DFT results

Crystal & Space group & Case & Theory & Remark & Result \\
\hline
YAl3N4 & Cm & Ni on Y's site, an ordered alloy & DD-RSH-CAM & - & distance from the Ni atom to its nearest neighbour, N (charge 0) 1.88 Å; displacement of the Ni atom from the lattice site (charge 0) 0.03 Å; distance from the Ni atom to its nearest neighbour, N (charge -1) 2.00 Å; displacement of the Ni atom from the lattice site (charge -1) 0.04 Å \\
GaAl7N8 & Cm & interstitial Ni, an ordered alloy & HSE06 & - & distance from the Ni atom to its nearest neighbour, N (charge +2) 2.05 Å; distance from the Ni atom to its nearest neighbour, N (charge +1) 1.95 Å; distance from the Ni atom to its nearest neighbour, N (charge 0) 1.89 Å; distance from the Ni atom to its nearest neighbour, N (charge -2) 1.84 Å \\
InAl7N8 & Cm & Ni on In's site, an ordered alloy & DD-RSH-CAM & - & distance from the Ni atom to its nearest neighbour, N (charge +1) 1.88 Å; displacement of the Ni atom from the lattice site (charge +1) 0.04 Å; distance from the Ni atom to its nearest neighbour, N (charge 0) 1.91 Å; displacement of the Ni atom from the lattice site (charge 0) 0.02 Å; distance from the Ni atom to its nearest neighbour, N (charge -1) 2.01 Å; displacement of the Ni atom from the lattice site (charge -1) 0.02 Å \\
w-AlN & - & Ni$_{Al}$ defect & HSE06 & - & distance from the Ni atom to its nearest neighbour, N (charge -2) 2.01 Å; displacement of the Ni atom from the lattice site (charge -2) 0.28 Å \\
wurtzite GaN & P63mc & Ni on Ga's site & DD-RSH-CAM & this charge state isn't settled & distance from the Ni atom to its nearest neighbour, N (charge +1) 1.92 Å; displacement of the Ni atom from the lattice site (charge +1) 0.00 Å; distance from the Ni atom to its nearest neighbour, N (charge 0) 1.93 Å; displacement of the Ni atom from the lattice site (charge 0) 0.01 Å; distance from the Ni atom to its nearest neighbour, N (charge -1) 2.02 Å; displacement of the Ni atom from the lattice site (charge -1) 0.05 Å \\